Calculations on polar orthorhombic (Pca21) HfO2 ((001) film at 0% biaxial strain, uniform polarization reversal with the polar and spacer layers swapping roles) with PBEsol (remark: not checked against measurements) yield a ferroelectric switching barrier of 82.9 meV per formula unit and a Psp (half the switching charge along c) of 54.4 μC/cm2.
Calculations on polar orthorhombic Hf0.5Zr0.5O2 (space group Pca2_1) with 6.25% of the cations replaced by V and 3.12% of the anions replaced by N (fully relaxed, one Hf15Zr15V2O62N2 SQS, lowest unconstrained polarization switching pathway found for 32 f.u.) with PBEsol (remark: not checked against measurements) yield a ferroelectric switching barrier of 44.9 meV per formula unit.
With r2SCAN, we obtain for Zn-Nb co-doped wurtzite GaN with 33.3% Zn and 16.7% Nb on the cation sites (unstressed, one Ga24Zn16Nb8N48 SQS, uniform polarity inversion across the flat-layer hexagonal state) (remark: not checked against measurements) a ferroelectric switching barrier of 221.3 meV per formula unit, a total energy change on polarization reversal with the dopant configuration frozen of -5.9 meV per formula unit and a Psp (half the switching charge along c) of 121.1 μC/cm2.
With PBEsol, we obtain for wurtzite AlN with Sc on 16.7% of the cation sites, with the dopants confined to every second basal plane (stress-free, Al40Sc8N48 cell, lowest unconstrained path found for polarization reversal in 48 formula units) (remark: not checked against measurements) a ferroelectric switching barrier of 78.5 meV per formula unit.
Calculations on Pca2₁ ZrO2 with 3.12% Ca on cation sites, compensated by vacancies on 1.56% of O sites (biaxially strained (-2%) (111) film, single Zr31CaO63 SQS, coherent polarization reversal, O-crossing path through Pbcm (cation planes traversed)) with r2SCAN+rVV10 (remark: not checked against measurements) yield a ferroelectric switching barrier of 118.5 meV per formula unit, a total energy change on polarization reversal with the dopant configuration frozen of 0.4 meV per formula unit, a Psp (half the switching charge along c) of 63.7 μC/cm2 and a Ps (⊥ film plane) of 38.0 μC/cm2.
With HSE06 on r2SCAN+rVV10 geometries, we obtain for ZrO2 (Pca2₁) doped with Ti at 6.25% of the cation sublattice (Zr30Ti2O64 SQS (one configuration), (001) film strained biaxially by -2%, collective polarization reversal with role reversal of polar and spacer layers) (remark: not checked against measurements) a ferroelectric switching barrier of 42.0 meV per formula unit.
With PBEsol, we obtain for Hf0.5Zr0.5O2 (Pca2₁) doped with Ce at 6.25% of the cation sublattice (uniform switching through the tetragonal structure, (111) film, ε_biax = +2%, one quasirandom Hf15Zr15Ce2O64 cell) (remark: not checked against measurements; the tetragonal structure is distorted) a ferroelectric switching barrier of 33.5 meV per formula unit, a total energy change on polarization reversal with the dopant configuration frozen of -4.2 meV per formula unit and a Psp (half the switching charge along c) of 46.2 μC/cm2.
Calculations on O-deficient orthorhombic Pca2_1 ZrO2 with uncompensated vacancies on 4.69% of the O sites (zero stress, Zr32O61 supercell, homogeneous switching via Pbcm with O atoms crossing the cation planes) with r2SCAN (remark: not checked against measurements) yield a ferroelectric switching barrier of 115.7 meV per formula unit, a total energy change on polarization reversal with the dopant configuration frozen of 2.0 meV per formula unit and a Psp (half the switching charge along c) of 65.0 μC/cm2.
With r2SCAN, we obtain for Pca2₁ ZrO2 with 6.25% Gd on cation sites, compensated by vacancies on 1.56% of O sites (biaxially strained (-2%) (111) film, single Zr30Gd2O63 SQS, coherent polarization reversal, O-crossing path through Pbcm (cation planes traversed)) (remark: not checked against measurements; the polar phase is strongly distorted) a ferroelectric switching barrier of 153.7 meV per formula unit, a total energy change on polarization reversal with the dopant configuration frozen of 32.6 meV per formula unit and a Psp (half the switching charge along c) of 75.1 μC/cm2.
Calculations on Ca-Ta co-doped wurtzite GaN with 33.3% Ca and 16.7% Ta on the cation sites (fully relaxed, one Ga24Ca16Ta8N48 SQS, lowest unconstrained polarization switching pathway found for 48 f.u.) with r2SCAN+rVV10 (remark: not checked against measurements) yield a ferroelectric switching barrier of 31.7 meV per formula unit.
Calculations on polar orthorhombic (Pca21) ZrO2 with Si on 6.25% of the cation sites, with the dopants filling adjacent cation planes in turn, normal to the polar phase's c axis (stress-free, Zr30Si2O64 cell, uniform polarization reversal through the tetragonal structure) with HSE06 on r2SCAN+rVV10 geometries (remark: not checked against measurements; the path passes a structure below both polar states) yield a ferroelectric switching barrier of 3.0 meV per formula unit.
With r2SCAN+rVV10, we obtain for Y/Nb co-substituted Pca2₁ HfO2 (Y on 3.12% of cation sites, Nb on 3.12% of cation sites) (fully relaxed, one Hf30YNbO64 SQS, lowest unconstrained polarization switching pathway found for 32 f.u.) (remark: not checked against measurements) a ferroelectric switching barrier of 58.0 meV per formula unit.
Calculations on polar orthorhombic (Pca21) HfO2 with Zr on 25% of the cation sites, with the dopants filling adjacent cation planes in turn, normal to the polar phase's c axis (stress-free, Hf24Zr8O64 cell, uniform polarization reversal with oxygen crossing the cation planes, through Pbcm) with PBEsol (remark: not checked against measurements) yield a ferroelectric switching barrier of 161.6 meV per formula unit, a total energy change on polarization reversal with the dopant configuration frozen of 0.0 meV per formula unit and a Psp (half the switching charge along c) of 67.4 μC/cm2.
Calculations on Be,O-codoped wurtzite GaN with 4.17% of the cation sites occupied by Be and 4.17% of the anion sites by O (fully relaxed, one Ga46Be2N46O2 SQS, lowest unconstrained polarization switching pathway found for 48 f.u.) with LDA (remark: not checked against measurements) yield a ferroelectric switching barrier of 115.8 meV per formula unit.
Calculations on wurtzite GaN containing 58.3 at.% scandium relative to total cations (fully relaxed, one Sc28Ga20N48 SQS, lowest unconstrained polarization switching pathway found for 48 f.u.) with LDA (remark: not checked against measurements) yield a ferroelectric switching barrier of 15.5 meV per formula unit.
With r2SCAN+rVV10, we obtain for the polar o-phase of Hf0.5Zr0.5O2 (Pca2₁) (uniform switching through the tetragonal structure, (111) film, ε_biax = +2%, one quasirandom Hf16Zr16O64 cell) (remark: not checked against measurements) a ferroelectric switching barrier of 47.2 meV per formula unit, a Psp (half the switching charge along c) of 48.2 μC/cm2 and a Ps (⊥ film plane) of 27.5 μC/cm2.
Calculations on orthorhombic Pca2_1 Hf0.5Zr0.5O2 with Y and Ga on 6.25% and 6.25% of the cation sites and compensating V_O on 3.12% of the O sites (fully relaxed, one Hf14Zr14Y2Ga2O62 SQS, uniform switching through the tetragonal P4_2/nmc structure) with HSE06 on r2SCAN+rVV10 geometries (remark: not checked against measurements; the tetragonal structure is distorted) yield a ferroelectric switching barrier of 40.2 meV per formula unit.
With r2SCAN, we obtain for wurtzite AlN containing 25 at.% scandium relative to total cations (Al36Sc12N48 SQS (one configuration), (0001) film strained biaxially by +2%, homogeneous +P to -P or reverse switching through the layered hexagonal structure) (remark: not checked against measurements) a ferroelectric switching barrier of 165.6 meV per formula unit and a total energy change on polarization reversal with the dopant configuration frozen of 3.6 meV per formula unit.
Calculations on O-deficient orthorhombic Pca2_1 HfO2 with uncompensated vacancies on 3.12% of the O sites (unstressed, Hf32O62 simulation cell, polarization switching of 32 f.u. along the lowest unconstrained path identified) with LDA (remark: not checked against measurements; may be too low; a path that begins at a vacancy wasn't tried) yield a ferroelectric switching barrier of 57.5 meV per formula unit.
Calculations on Mg-Ta co-doped wurtzite AlN with 25% Mg and 12.5% Ta on the cation sites (Al30Mg12Ta6N48 SQS (one configuration), (0001) film strained biaxially by +3%, homogeneous +P to -P or reverse switching through the layered hexagonal structure) with LDA (remark: not checked against measurements) yield a ferroelectric switching barrier of 19.2 meV per formula unit, a total energy change on polarization reversal with the dopant configuration frozen of -2.3 meV per formula unit and a Psp (half the switching charge along c) of 95.8 μC/cm2.
Calculations on Pca2₁ HfO2 with 3.12% Ba on cation sites, compensated by vacancies on 1.56% of O sites (uniform switching through the tetragonal structure, (111) film, ε_biax = +2%, one quasirandom Hf31BaO63 cell) with HSE06 on r2SCAN+rVV10 geometries (remark: not checked against measurements; the tetragonal structure is no minimum here, so the path may pass by others) yield a ferroelectric switching barrier of 56.7 meV per formula unit.
With r2SCAN+rVV10, we obtain for Pca2₁ HfO2 with 3.12% Ni on cation sites, compensated by vacancies on 1.56% of O sites (fully relaxed, one Hf31NiO63 SQS, lowest unconstrained polarization switching pathway found for 32 f.u.) (remark: not checked against measurements) a ferroelectric switching barrier of 57.0 meV per formula unit.
With LDA, we obtain for Pca2₁ Hf0.5Zr0.5O2 with 6.25% Ga on cation sites, compensated by vacancies on 1.56% of O sites (Hf15Zr15Ga2O63 SQS (one configuration), (111) film strained biaxially by 0%, collective polarization reversal with role reversal of polar and spacer layers) (remark: not checked against measurements) a ferroelectric switching barrier of 43.3 meV per formula unit, a total energy change on polarization reversal with the dopant configuration frozen of 23.7 meV per formula unit and a Psp (half the switching charge along c) of 48.1 μC/cm2.
Calculations on polar orthorhombic (Pca21) Hf0.5Zr0.5O2 with La on 6.25% of the cation sites and compensating vacancies on 1.56% of the O sites ((001) film at -2% biaxial strain, one quasi-random Hf15Zr15La2O63 cell, lowest unconstrained path found for polarization reversal in 32 formula units) with PBEsol (remark: not checked against measurements) yield a ferroelectric switching barrier of 28.6 meV per formula unit.